Within r2SCAN+rVV10, rhombohedral SnBiSe3 in R-3 (under biaxial strain of +1.6% in the (0001) plane) is found to have a calculated direct band gap of 0.248 eV.
Sr4Zr3O10 in I4/mmm (+2% uniaxial strain along [110]) was studied in DFT (r2SCAN), where its a-axis lattice constant equals 4.171 Å, its length of lattice vector c equals 29.18 Å, its calculated density equals 5.131 g/cm³, its mean nearest-neighbour (NN) spacing equals 2.213 Å, its shortest Zr–neighbor distance in the first coordination shell equals 2.069 Å and its distance from zirconium to the furthest atom in its first coordination sphere equals 2.099 Å.